According to DFT (r2SCAN), V2HfLi2O5 [C2/m] has a ΔE_f of -2.71 eV/atom.